ωB97M-V/C-PCM//B3LYP-D4 predicts that the aqueous oxidation of the Ge-Si bond of GeH3-SiH3 (a cluster model of SiGe) by peracetic acid with HF (3 further explicit waters, etchant at 1 mol/L, its parts already together, one-step oxidation) (remark: this method missed its lab check; the change with temperature is unreliable; ωB97M-V's barriers for Ge and SiGe are far above those from measured etch rates) has a log10 of the Eyring rate per bond in s⁻¹ (80 °C, 1 mol/L of preassociated etchant) of -8.1.
r2SCAN+rVV10 predicts that the etch step (*Ge)SiH(OH)2 + H2O(g) → *GeH + SiH(OH)3(g) (H2O breaking the last Si-Ge back bond) on Ge(111) with a monolayer of H (one on each outermost Ge atom) (1.25 nm² cell) (remark: its k-points omit Γ, so the gap may be too wide) has a lowest unoccupied level of the slab (after the step, with any gaseous product gone, relative to vacuum) of -3.20 eV.
r2SCAN+rVV10 predicts that the band of the rock of CH3 bonded to O (4 modes per cell) at the reacting site after the step Si-H* + SiPh(OMe)3 → Si-SiPh(OMe)2* + MeOH on Si(100)-(2×1):H with one H bonded to each Si of every dimer (1.2 nm² cell) (remark: the product may have lower forms) has a harmonic wavenumber of the band's lowest mode of 1168 cm-1 and a harmonic wavenumber of the band's highest mode of 1197 cm-1.
HSE06 on r2SCAN geometries predicts that an O atom (neighbours Ga at 1.86 Å (which has 3 O), Ga at 1.88 Å (5 O), Zn at 1.92 Å (5 O); 2.76 Å from the defect) at an O vacancy holding one H (charge -1; as H on metal; the missing O was bonded to 1 In, 2 Ga and 1 Zn; nearest metals Ga at 1.5 Å, Zn at 1.7 Å, In at 2.4 Å, Ga at 2.5 Å and Ga at 2.9 Å) in InGaZnO$_4$ in the amorphous phase (remark: such values missed their lab check; a learned potential made the glass; it may ionize in a larger cell; metals trap two of the electrons, and in HSE06 such forms are almost never as stable as charge +1) has a quadrupole coupling C_Q of ¹⁷O of 5.07 MHz and a field-gradient asymmetry η of 0.73.
optB88-vdW//rev-vdW-DF2 predicts that Ru(C6H6)(chd) adsorbed on Al-terminated RuAl(100) precovered with 22.3 Ru per nm² (1.61 nm² cell, chd: 1,3-cyclohexadiene) (remark: the same calculation in rev-vdW-DF2 missed its lab check on clean surfaces; the surface itself rearranges; an adsorbate's ring lies on the surface, and has nearly left its metal; it may split as it lands; the search may have missed a lower arrangement of the layer) has an adsorption energy (negative if bound) of -6.64 eV.
DFT-r2SCAN gives a Ga atom (bonded to 4 O; 3.03 Å from the defect) at an O vacancy holding one H (charge +1; as H on metal; the missing O was bonded to 2 In, 1 Ga and 1 Zn; nearest metals In at 2.0 Å, Zn at 2.1 Å, In at 2.4 Å, Ga at 3.0 Å and Ga at 3.3 Å) in amorphous In-Ga-Zn oxide (In:Ga:Zn = 1:3:2) (remark: such values missed their lab check; a learned potential made the glass) a quadrupole coupling C_Q of ⁷¹Ga of 43.3 MHz and a field-gradient asymmetry η of 0.32.
r2SCAN+rVV10 predicts that a 4-atom niobium nucleus on clean θ-TaN(0001) (Ta-terminated) (lowest form found, unreacted with the surface) (remark: this method missed its lab check; the program warned about an electronic state; the slab's magnetism may be an artefact) has a binding energy per atom against isolated adatoms (positive if bound) of 0.34 eV, an energy to detach one atom as an isolated adatom of 0.65 eV, an energy per atom relative to the bulk metal of 0.28 eV, a binding energy per atom against free atoms (positive if bound) of 6.48 eV and an energy to split into adsorbed clusters of 2 and 2 atoms of 0.35 eV.
r2SCAN+rVV10 predicts that HfO$_2$:La (Pca2₁, 6.25% cation-site substitution, 1.56% of O sites vacant for charge balance) ((111) film at +1% biaxial strain, one quasi-random Hf30La2O63 cell, uniform polarization reversal with oxygen crossing the cation planes, through Pbcm) (remark: not checked against measurements) has a switching barrier of 157.2 meV per formula unit, an energy of the reversed state relative to the start, with the dopants left in place of 3.2 meV per formula unit, a spontaneous polarization (half the charge switched along c) of 67.8 μC/cm² and a spontaneous polarization (normal to the film) of 39.0 μC/cm².
harmonic transition-state theory on optB88-vdW//rev-vdW-DF2 gives the reaction Ni(iPr-dad)2* → Ni(CH3CH(CH3)NCHCHNC(CH3)CH3)(iPr-dad)* + H* on Al/Ni-terminated NiAl(110) precovered with 21.9 Ni per nm² (1.64 nm² cell, iPr-dad: 1,4-diisopropyl-1,4-diazabutadiene) (remark: the same calculation in rev-vdW-DF2 missed its lab check on clean surfaces' barriers; may be too fast, as any rise to the separated fragments isn't counted) a log10 of the forward rate constant in s⁻¹ (200 °C) of 6.8, a log10 of the forward rate constant in s⁻¹ (300 °C) of 8.0, a log10 of the forward rate constant in s⁻¹ (400 °C) of 8.8 and a log10 of the reaction probability per collision from the gas (300 °C) of 0.0.
G0W0@ωB97X-D3(BJ)//ωB97X-D3(BJ) predicts that gaseous GeF4(thf) (name: tetrafluoro(tetrahydrofuran)germanium) (remark: not checked against measurements) has a binding energy of occupied level 24 (counted from the highest, with levels of like energy grouped) of 36.4 eV and a binding energy of occupied level 25 (counted from the highest, with levels of like energy grouped) of 37.1 eV.
HSE06 on r2SCAN geometries gives heavily tellurium-doped AlAs (F-43m, 1.4×10²¹ dopant atoms/cm³ on 6.25% of the arsenic sites) (periodic array of neutral dopants, at the undoped r2SCAN lattice, no spin-orbit coupling) (remark: this method missed its lab check) a Fermi level above the valence band edge of 2.536 eV, an optical effective mass of the electrons of 0.414 m_e and a unscreened plasma energy of 2.13 eV.
CCSD(T)//ωB97X-D3(BJ) predicts that the gas-phase dissociation MnCl(CO)3 → Mn(CO)3 + Cl (remark: not checked against measurements; some of this molecule's thresholds have a large triples correction; spin-contaminated) has a bond dissociation energy at 0 K of 4.56 eV.